First-principles data

Cr$_{2}$InTaO$_{6}$ (space group R3) by r2SCAN-L → electronic DOS in a window of about ±0.2 eV centered on the Fermi energy 0.343 states/eV per atom, spin polarization near E$_{F}$ 92.60 %, highest spin moment of any atom 3.805 Bohr magnetons